{"formula": "β-Si3N4(0001) terminated with 6.0 NH2 and 6.0 NH groups per nm²", "case": "reaction N-H* + Si2H6 → N-SiH2(SiH3)* + H2 (first ligand exchange), 1.50 nm² supercell", "xc": "r2SCAN+rVV10", "H-H distance at the transition state (a bond that the reaction forms) [Å]": 1.25, "Si-N distance at the transition state (a bond that the reaction forms) [Å]": 1.82, "N-H distance at the transition state (a bond that the reaction breaks) [Å]": 1.16, "Si-H distance at the transition state (a bond that the reaction breaks) [Å]": 2.01, "lower bound on the transition state's imaginary frequency [cm-1]": 972}